DFT results

We ran r²SCAN+rVV10 on a Si atom (bonded to Cl and Si, and to Al of the surface) of intact adsorbed Si2Cl6 on clean Al(111) surface (adsorbate coverage of 0.91 per nm²) (remark: partly dissociated, with a bond stretched by over 18%; at best metastable, as a reacted form is lower) and found that its Si-Cl bond distance is 2.07 Å, its bond length d(Si-Si) is 2.39 Å, its Si–Al bond length to the surface is 2.49 Å and its Δz above the uppermost heavy atom of the adsorbate-free surface is 2.6 Å.